Computed values

barium cadmium zinc phosphide Ba$_4$CdZnP$_4$ (Cm) by r2SCAN+rVV10 -> density 4.74 g/cm³, cohesive energy 3.69 eV/atom
antifluorite K2O (Fm-3m) by DFT-r2SCAN -> density 2.43 g/cm³, energy above competing phases -206 meV/atom, cohesive energy 2.68 eV/atom [lab value: density 2.32 g/cm³ (cubic, 298 K), cohesive energy 2.72 eV per atom (heats of formation)]